formula	symmetry	case	measured	method	remark	surface formation energy [J/m^2]
aluminum antimonide	-	(110)-oriented surface, slab thickness = 13.2 Å	-	RPBE	-	0.47
NaBiSSe	R3m, no. 160	(11-20)-oriented surface, slab thickness = 6.1 Å	-	PBEsol	-	0.64
WSiC₂	P6₃mc, no. 186	(10-10)-oriented surface, slab thickness = 8.1 Å	-	PBE	-	1.56
MgZnO2	Cmmm	(100) surface, 11.8 Å film	-	PET-OMat-S (machine-learned potential)	-	2.55
NbWC2	P4/mmm	(110) surface, 6.6 Å film	-	PBE	doubtful: it includes the strain energy of another functional's geometry	1.47
Mo₄Ag	Fmmm, no. 69	(010)-oriented surface, slab thickness = 4.4 Å	-	LDA	doubtful: it includes the strain energy of another functional's geometry	2.50
WMo2Si6	C222	(001) surface, 6.6 Å film	-	PBE	doubtful: it includes the strain energy of another functional's geometry	1.97
costibite CoSbS	Pmn21	(010) surface, 9.7 Å film	-	r2SCAN	doubtful: it includes the strain energy of another functional's geometry	1.43
Mo₃Al	Immm, no. 71	(010)-oriented surface, slab thickness = 4.4 Å	-	LDA	doubtful: it includes the strain energy of another functional's geometry	2.68
Ca₆AuMg	C2/m, no. 12	(100)-oriented surface, slab thickness = 17.7 Å	-	SevenNet-l3i5 (machine-learned potential)	-	0.23
lautite (CuAsS)	Pnma, no. 62	(010)-oriented surface, slab thickness = 3.8 Å	-	r2SCAN	-	0.42
β-silicon nitride	-	(0001)-oriented surface, slab thickness = 5.8 Å	Si3N4 (phase not stated): mean surface energy 1.8 J/m² (clean powder)	RPBE	doubtful: it includes the strain energy of another functional's geometry	2.54
C54 titanium disilicide	Fddd, no. 70	(001)-oriented surface, slab thickness = 6.4 Å	-	LDA	-	2.28
Co3Se4	C2/m	(001) surface, 10.6 Å film	-	LDA	doubtful: it includes the strain energy of another functional's geometry	1.54
In₃Al₂P₄Sb	Cm, no. 8	(010)-oriented surface, slab thickness = 8.2 Å	-	PBEsol	-	0.65
yttrium nickel borocarbide	I4/mmm, no. 139	(100)-oriented surface, slab thickness = 5.3 Å	-	PET-OMat-S (machine-learned potential)	-	2.05
Ag₂BrI	R3m, no. 160	(11-20)-oriented surface, slab thickness = 6.7 Å	-	RPBE+D3	doubtful: it includes the strain energy of another functional's geometry	0.15
Y₂ScAlO₆	P-6m2, no. 187	(11-20)-oriented surface, slab thickness = 7.0 Å	-	MACE-MPA-0 (machine-learned potential)	-	0.93
VCoSi	F-43m, no. 216	(110)-oriented surface, slab thickness = 9.6 Å	-	PBE	-	2.69
Mg₂PBr	R3m, no. 160	(11-20)-oriented surface, slab thickness = 12.7 Å	-	PBE+D3	doubtful: it includes the strain energy of another functional's geometry	0.50
TiNb₂CN₂	I4mm, no. 107	(110)-oriented surface, slab thickness = 8.8 Å	-	MACE-MPA-0 (machine-learned potential)	-	1.39
MgSnP₂	I-42d, no. 122	(110)-oriented surface, slab thickness = 6.3 Å	-	PBE	-	0.70
Ga₂BSbAs₂	P3m1, no. 156	(11-20)-oriented surface, slab thickness = 9.7 Å	-	LDA	doubtful: it includes the strain energy of another functional's geometry	0.82
indium antimonide	-	(110)-oriented surface, slab thickness = 11.5 Å	-	PBEsol	-	0.44